the aqueous cleavage of the Si-O bond of Si(CH3)3-OSi(CH3)3 by acid hydrolysis with H3O⁺ (3 further explicit waters, etchant at 1 mol/L, direct path with no adduct) was studied in PBE0-D3(BJ)/SMD//B3LYP-D4 (remark: this method missed its lab check; probably too high, as the hydronium must stay beside the bond), where its Gibbs energy of the reactant complex relative to the separated reactants (25 °C) equals 24.7 kJ/mol and its Gibbs energy of the product complex relative to the separated reactants (25 °C) equals 38.5 kJ/mol.
Mo impurity at the Σ7 (21-30)[0001] symmetric tilt grain boundary in hexagonal close-packed Ru (one solute per 0.61 nm² of boundary area) was studied in RPBE (remark: the same calculation in r2SCAN missed its lab check), where its segregation energy from a substitutional site in bulk Ru (negative if bound) (most stable site) equals -0.36 eV.
Within HSE06-D3(BJ)//r2SCAN+rVV10, the reaction PH3(g) → PH2* + H* (dissociative adsorption; PH2 goes to the Ga atom and H to the As atom) at two bonded surface atoms (bare Ga and bare As) on clean (110) surface of Al0.5Ga0.5As (1.36 nm² simulation cell) (remark: r2SCAN+rVV10 missed its lab check on barriers; one random arrangement of the alloy) is found to have an activation barrier (from the adsorbed state) of 1.45 eV, a transition-state energy (relative to the separated reactants) of 0.49 eV and a reverse barrier of 1.17 eV.
The initial uptake of Mo(CO)6 after the inhibitor methanesulfonic acid (100 Pa; a full layer wherever it stays) on bare Mo(110) versus amorphous Si3N4 with 4.3 NH2 and 4.3 NH per nm² (precursor at 10 Pa) was studied in transition-state theory on r2SCAN+rVV10 (no better than guessing on published processes) (remark: this method missed its lab check on sticking probabilities; first steps on ideal surfaces, not a film's selectivity; one patch of a glass that a learned potential made; the slab has a lower form; this approach missed its lab check on selectivity; uptake on Mo(110) may be too low; uptake on Si3N4 may be too high), where its log10 of the uptake rate on Mo(110) over that on Si3N4 (150 °C) equals -4.7, its log10 of the uptake rate on Mo(110) over that on Si3N4 (250 °C) equals -4.6 and its log10 of the uptake rate on Mo(110) over that on Si3N4 (350 °C) equals -4.5.
Within PBEsol ΔSCF on r2SCAN+rVV10 geometries, a C atom (in C2H7OSi; bonded to 3 H and Si; one of 2 alike) of the adsorbed product of the step O-SiMe2(NMe2)* + H2O → O-SiMe2(OH)* + HNMe2 (earlier: SiMe2(NMe2)2 binds at O-H and loses NMe2 as HNMe2) on hydroxylated α-cristobalite SiO2(101) (single silanols, 4.9 OH/nm²) (areal coverage of 0.61 per square nanometer) (remark: its lab check passed, but had no case like this; the product may have lower forms) is found to have a core-level C 1s binding energy (from the vacuum level of the adsorbate-free surface, calibrated to one measured line) of 289.96 eV.
An O atom (bonded to 1 In and 3 Zn; 3.69 Å from the defect) at interstitial H (charge -1; as a hydroxyl; nearest metals Zn at 2.3 Å, Zn at 2.4 Å, In at 2.5 Å, In at 2.7 Å and In at 3.3 Å) in amorphous In-Ga-Zn-O (In:Ga:Zn = 2:1:2) was studied in r2SCAN (remark: not checked against measurements; a learned potential made the glass; metals trap two of the electrons, and in HSE06 such forms are almost never as stable as charge +1; includes a lasting rearrangement of the glass; without the cell's charged background, about 0.2 eV higher per unit of positive charge; with the core hole its sign may differ), where its initial-state O 1s binding-energy shift (relative to its element's mean in the defect-free film) equals 0.53 eV and its initial-state O 1s binding-energy shift (relative to the same atom without the defect) equals 0.00 eV.
an O vacancy near the interface of HfO2 on Si(001) (3.8 Å into the amorphous HfO2 from interface 1, the upper (001) face of Si against HfO2, at a site bonded to 4 Hf) was studied in r2SCAN (remark: one site in one model; not converged with the cell's size; a lower structure may be missing; the same calculation in HSE06 missed its lab check), where its effective correlation energy U (charge +1) equals -0.15 eV.
Ti substituting for S in free-standing monolayer 2H-MoS2 was studied in r2SCAN+rVV10, where its most stable charge with Fermi level in mid gap equals 0.00 e.
Within RPBE//rev-vdW-DF2, an IrAl(210) slab [Pm-3m] (outer planes as cut: Al/Ir/Al/Ir at depths of 0.0/0.7/1.3/2.0 Å) (remark: not checked against measurements) is found to have a work function of 4.0 eV.
Within HSE06, oxygen-vacancy–chlorine complex near the interface of an amorphous HfO2 film on amorphous In2O3 (at a depth of 2.4 Å in amorphous In2O3 from interface 1) (remark: one site in one model; a metastable level; the glass itself may hold the carrier; includes a wider rearrangement of the stack; this method missed its lab check) is found to have a transition level above valence band of amorphous In2O3 (+3/+2) of 1.58 eV and a transition level above valence band of amorphous In2O3 (+2/+1) of 0.64 eV.
Within CCSD(T)//ωB97X-D3(BJ), the gas-phase dissociative ionization e⁻ + PO(OMe) → P(OMe) + O⁺ + 2 e⁻ (remark: not checked against measurements) is found to have a thermochemical threshold energy at 0 K of 20.62 eV.
Cu substituting for Ti (Cu_Ti) in anatase titanium dioxide [I41/amd] (charge +2, spin 5/2, about Cs symmetry, nucleus: Cu with 6 O at 1.93 to 2.01 Å, part of the defect and with the most spin) was studied in HSE06 (remark: transition-metal guests' couplings missed their lab check; a lower, rearranged state exists; the orbital term is left out, and may be large), where its axial ⁶³Cu hyperfine coupling b (A∥ = a + 2b) equals -2.53 MHz.